AFQMC on cohesion (against r2SCAN+rVV10) run on Be11SiB2C4 [P-4m2] finished: cohesive energy correction ΔE_coh from AFQMC = -0.37 eV/atom
AFQMC on cohesion (against r2SCAN) run on KRbCsP [F-43m] finished: cohesive energy correction ΔE_coh from AFQMC = 0.03 eV/atom
AFQMC on cohesion (against r2SCAN) run on PbF4 [I4/mmm] finished: cohesive energy correction ΔE_coh from AFQMC = 0.07 eV/atom
AFQMC on cohesion (against r2SCAN) run on CdClF [Imma] finished: cohesive energy correction ΔE_coh from AFQMC = 0.00 eV/atom
AFQMC on cohesion (against r2SCAN) run on AlB3O6 [C2] finished: cohesive energy correction ΔE_coh from AFQMC = -0.07 eV/atom
AFQMC on cohesion (against r2SCAN) run on AlAsO4 [P2/c] finished: cohesive energy correction ΔE_coh from AFQMC = 0.04 eV/atom
AFQMC on cohesion (against r2SCAN) run on BaSi2B2O8 [P-3] finished: cohesive energy correction ΔE_coh from AFQMC = -0.04 eV/atom
AFQMC on cohesion (against r2SCAN) run on Be3BaO4 [P-62c] finished: cohesive energy correction ΔE_coh from AFQMC = -0.11 eV/atom
AFQMC on cohesion (against r2SCAN) run on PN2H [P2_12_12_1] finished: cohesive energy correction ΔE_coh from AFQMC = 0.02 eV/atom
AFQMC on cohesion (against r2SCAN) run on LiBH4 [Pnma] finished: cohesive energy correction ΔE_coh from AFQMC = -0.01 eV/atom
AFQMC on cohesion (against r2SCAN) run on BeLiBO3 [Cc] finished: cohesive energy correction ΔE_coh from AFQMC = -0.04 eV/atom
AFQMC on cohesion (against r2SCAN) run on Pb2MgTeO6 [R-3] finished: cohesive energy correction ΔE_coh from AFQMC = 0.06 eV/atom
AFQMC on cohesion (against r2SCAN) run on BPO4 [C222_1] finished: cohesive energy correction ΔE_coh from AFQMC = -0.05 eV/atom
AFQMC on cohesion (against r2SCAN+rVV10) run on GeBr2 [Pmn21] finished: cohesive energy correction ΔE_coh from AFQMC = -0.03 eV/atom
AFQMC on cohesion (against r2SCAN) run on Ca3Li4Si2N6 [C2/m] finished: cohesive energy correction ΔE_coh from AFQMC = -0.02 eV/atom
AFQMC on cohesion (against r2SCAN) run on SnBaN2 [I-42d] finished: cohesive energy correction ΔE_coh from AFQMC = 0.03 eV/atom
AFQMC on cohesion (against r2SCAN) run on MgCs2H4 [I4/mmm] finished: cohesive energy correction ΔE_coh from AFQMC = 0.03 eV/atom
AFQMC on cohesion (against r2SCAN) run on CsCl-type TlBr [Pm-3m] finished: cohesive energy correction ΔE_coh from AFQMC = 0.15 eV/atom
AFQMC on cohesion (against r2SCAN) run on MgCu2CaN2 [P-4m2] finished: cohesive energy correction ΔE_coh from AFQMC = -0.24 eV/atom
AFQMC on cohesion (against r2SCAN) run on AlNaC [P4/nmm] finished: cohesive energy correction ΔE_coh from AFQMC = -0.05 eV/atom
AFQMC on cohesion (against r2SCAN) run on PbSb2O6 [P-31m] finished: cohesive energy correction ΔE_coh from AFQMC = 0.03 eV/atom
AFQMC on cohesion (against r2SCAN) run on GaN finished: cohesive energy correction ΔE_coh from AFQMC = 0.14 eV/atom
AFQMC on cohesion (against r2SCAN) run on zabuyelite (Li2CO3) finished: cohesive energy correction ΔE_coh from AFQMC = -0.01 eV/atom
AFQMC on cohesion (against r2SCAN) run on zinc-blende CuCl [F-43m] finished: cohesive energy correction ΔE_coh from AFQMC = 0.01 eV/atom
AFQMC on cohesion (against r2SCAN+rVV10) run on Rb2CsI2Br [I4/mmm] finished: cohesive energy correction ΔE_coh from AFQMC = -0.02 eV/atom
AFQMC on cohesion (against r2SCAN+rVV10) run on CsTlPbO4 [P2/m] finished: cohesive energy correction ΔE_coh from AFQMC = -0.02 eV/atom
AFQMC on cohesion (against r2SCAN) run on BaLiBr3 [Cmcm] finished: cohesive energy correction ΔE_coh from AFQMC = 0.08 eV/atom
AFQMC on cohesion (against r2SCAN) run on Na2KP [Fm-3m] finished: cohesive energy correction ΔE_coh from AFQMC = 0.03 eV/atom
AFQMC on cohesion (against r2SCAN+rVV10) run on CsICl2 [R-3m] finished: cohesive energy correction ΔE_coh from AFQMC = -0.06 eV/atom
AFQMC on cohesion (against r2SCAN+rVV10) run on K3OI [Pm-3m] finished: cohesive energy correction ΔE_coh from AFQMC = -0.06 eV/atom
AFQMC on cohesion (against r2SCAN+rVV10) run on K2CsP [Fm-3m] finished: cohesive energy correction ΔE_coh from AFQMC = -0.13 eV/atom
AFQMC on cohesion (against r2SCAN) run on CsBH4 [F-43m] finished: cohesive energy correction ΔE_coh from AFQMC = 0.00 eV/atom